Simulation summary

- orthorhombic MnCuAu$_{2}$ [Pmmn, no. 59]: r2SCAN nearest-neighbour Mn–Au distance 2.71 Å, nearest-neighbour Cu–Au distance 2.73 Å
- monoclinic Na$_{2}$Mn$_{2}$PaSe$_{6}$ [C2/m, no. 12]: HSE06 computed band gap E$_{g}$ 0.00 eV
- orthorhombic Sr$_{3}$Ni$_{6}$As$_{2}$P$_{4}$ [Immm, no. 71]: r2SCAN real part of the dielectric constant at a wavelength of 633 nm -2.4, ε″(633 nm) 5.8
- monoclinic Ba$_{2}$AuP$_{2}$ [C2/m, no. 12]: r2SCAN+rVV10 real part of the dielectric constant at a wavelength of 633 nm 11, ε″(633 nm) 11